We ran r²SCAN+rVV10 on a surface Cu atom (bonded to 9 Cu, and to As of the adsorbate; 0.1 Å above the adsorbate-free surface's top heavy atom) beside intact adsorbed AsH3 on adsorbate-free Cu (111) facet (1.14 nm⁻² coverage) and found that its d_min(Cu–Cu) is 2.54 Å, its Cu-Cu bond length (max) is 2.55 Å and its bond length between surface Cu and adsorbate As is 2.36 Å.